Calculated properties

Cu2Cr3AsS8 in R-3m | DFT-LDA | density of states N(E) averaged over approximately E_F ± 0.4 eV: 0.407 states/eV per atom | spin polarization near the Fermi level: 57.80 % | largest local magnetic moment (spin contribution): 2.917 Bohr magnetons
Ba4TeI4(001) surface in C2/m, monoclinic, thickness t = 10.3 Å | r2SCAN meta-GGA | E_surf: 0.1 J/m^2
Ca2Pd4Ga3Sn in P-4m2, tetragonal, point defect Sn_Pd⁰ (site 2 of 3), 30-atom supercell | HSE12s | density of states N(E) averaged over approximately E_F ± 0.4 eV: 0.367 states/eV per atom
Y3Co2Ni(110) surface in P4/mmm, tetragonal, thickness t = 9.4 Å | r2SCAN+rVV10 | work function φ: 3.6 eV